Simulation summary

| Compound | Space group | Functional | Result |
|---|---|---|---|
| Y2Mg2Fe | I4/mmm, no. 139 | r²SCAN | Im ε_inter at ħω = 3 eV 9.2; Im ε_inter at ħω = 5 eV 4.4 |
| NiRh2Se4 | C2/m, no. 12 | r²SCAN | Im ε_inter at ħω = 0.5 eV 46; Im ε_inter at ħω = 0.75 eV 37; Im ε_inter at ħω = 1 eV 32; Im ε_inter at ħω = 1.25 eV 27; Im ε_inter at ħω = 1.5 eV 24; Im ε_inter at ħω = 2 eV 20 |
| Sc2MgRh4In | P4/mmm, no. 123 | r²SCAN | Im ε_inter at ħω = 0.5 eV 63; Im ε_inter at ħω = 0.75 eV 44; Im ε_inter at ħω = 1 eV 39; Im ε_inter at ħω = 1.25 eV 35; Im ε_inter at ħω = 1.5 eV 26; Im ε_inter at ħω = 2 eV 13 |
| Sr2Ni4GeAs3 | P-4m2, no. 115 | r²SCAN | Im ε_inter at ħω = 3 eV 5.9; Im ε_inter at ħω = 5 eV 8.0 |